DFT results

KLaMnO3 (space group C2/m); r²SCAN; net magnetization 0.00 Bohr magnetons per atom
La2FeTiO6 (space group P4/mmm), on the lattice of La2FeAlO6; PBE (remark: doubtful); net magnetization 0.22 Bohr magnetons per atom
SnZnFe4W2 (space group R-3m), spin-polarized, FM; r²SCAN; net magnetization 0.81 Bohr magnetons per atom
Sn3MoS8 (space group R-3m); rev-vdW-DF2 (remark: doubtful: differences from other cells or methods may come from unequal k-meshes, smearings or other settings); net magnetization 0.14 Bohr magnetons per atom